Calculated properties

Calculations on the reaction [C4H9S]* + ZnEt2 → Et* + [C4H9S]ZnEt (ZnEt2 = diethylzinc) at a full inhibitor layer of butanethiol (bound by BuSH → C4H9S* + ½ H2; 5.6 per nm²) on bare TiN(100) (1.78 nm² cell) with r²SCAN+rVV10 (remark: not checked against measurements; in the adsorbed product the ligand only bridges to the surface; the reference layer relaxed to a lower form) yield an energy of the adsorbed products relative to the separated reactants of 1.10 eV.

Calculations on the reaction [C5H7O2]* + Hf(MeCp)2Me2 → Me* + [C5H7O2]Hf(MeCp)2Me* (Hf(MeCp)2Me2 = dimethylbis(methylcyclopentadienyl)hafnium) at a full inhibitor layer of acetylacetone (enol) (bound by Hacac + OH* → C5H7O2* + H2O; 3.3 per nm²), less one molecule per cell, on amorphous HfO2 film surface with an areal OH density of 6.7/nm² (1.19 nm² supercell) with HSE06-D3(BJ)//r²SCAN+rVV10 (remark: not checked against measurements; one patch of a glass that a learned potential made) yield an energy of the adsorbed products relative to the separated reactants of 0.40 eV.

With optB88-vdW//r²SCAN+rVV10, we obtain for the reaction Mo(PhEt)2 → Mo(PhEt)* + PhEt (Mo(PhEt)2 = bis(ethylbenzene)molybdenum) on amorphous SiO2 with 4.1 F per nm² (1.45 nm² cell) (remark: not checked against measurements; a structure isn't fully relaxed; one patch of a glass that a learned potential made; the slab has a lower form) an E(separated products) − E(separated reactants) of 2.84 eV and an E(separated products) − E(separated reactants), with the surface annealed of 2.27 eV.

Calculations on the reaction C6H5S* + H2 → PhSH + H* at a full inhibitor layer of benzenethiol (bound by PhSH → C6H5S* + ½ H2; 5.4 per nm²) on pristine Cu(111) (1.48 nm² supercell) with optB88-vdW//r²SCAN+rVV10 (remark: r2SCAN+rVV10 missed its lab check on layers' densities and losses) yield an energy of the adsorbed products relative to the separated reactants of 0.35 eV, an E(separated products) − E(separated reactants) of 1.31 eV, an E(separated products) − E(separated reactants), with the surface annealed of 0.78 eV and a product desorption energy of 0.95 eV.

With ωB97M-V//r²SCAN+rVV10, we obtain for the reaction O-H* + MoO2Cl2 → O-MoO2Cl* + HCl at a full inhibitor layer of ethanol (bound by EtOH + OH* → C2H5O* + H2O; 3.4 per nm²), less one molecule per cell, on amorphous MoO3 with 4.1 OH per nm² (a model of molybdenum's native oxide) (1.46 nm² cell) (remark: not checked against measurements; one patch of a glass that a learned potential made) an energy of the adsorbed products relative to the separated reactants of -0.34 eV.